First-principles data

GaMgS$_{4}$Sc (space group Imma) by GGA-PBEsol => frequency of the lowest Γ-point optical mode (negative values denote imaginary frequencies) 92.56 cm-1, average κ$_{L}$ at 300 K 9.141 W m⁻¹ K⁻¹, isotopically pure lattice thermal conductivity κ$_{pure}$ at 300 K, averaged over x, y and z 9.208 W m⁻¹ K⁻¹